DFT results

a free-standing (110) film of 8 cation layers cut from monoclinic (P21/c) Hf0.5Zr0.5O2, Hf and Zr in alternate planes, with 3 HF taken up on each face per 38 Å² cell
functional: one-shot HSE06 on r2SCAN+rVV10 orbitals and geometries
remark: not checked against measurements; sensitive to the arrangement of H; the k-mesh can miss a band edge
ionisation energy (face with the higher vacuum level): 8.83 eV
ionisation energy (face with the lower vacuum level): 8.71 eV
electron affinity (face with the higher vacuum level): 3.14 eV
electron affinity (face with the lower vacuum level): 3.02 eV
calculated band gap (counting any surface states): 5.69 eV